Computed values

r²SCAN+rVV10 run on Mo(110)/ZrSiO4(100) (zircon type) interface finished: equilibrium interfacial distance d0 = 1.95 Å
r²SCAN+rVV10 run on Ir(111)/Sn-terminated Ti2SnC(0001) (211 MAX type) interface finished: equilibrium interfacial distance d0 = 2.30 Å
r²SCAN+rVV10 run on Tl(0001)/Al2O3(01−12) (corundum structure) interface finished: equilibrium interfacial distance d0 = 2.65 Å
r²SCAN+rVV10 run on Ti(0001)/SnO(001) (litharge type) interface finished: equilibrium interfacial distance d0 = 2.25 Å
r²SCAN+rVV10 run on Nb(110)/ZrO2(001) (baddeleyite structure) interface finished: equilibrium interfacial distance d0 = 1.42 Å
r²SCAN+rVV10 run on Al(001)/Ti-terminated Ti2AlN(0001) (211 MAX type) interface finished: equilibrium interfacial distance d0 = 2.18 Å
r²SCAN+rVV10 run on Ir(111) on Mo2N(100) (anti-anatase structure) finished: equilibrium interfacial distance d0 = 2.14 Å
r²SCAN+rVV10 run on Co(0001) on Si2N2O(010) (sinoite structure) finished: equilibrium interfacial distance d0 = 1.57 Å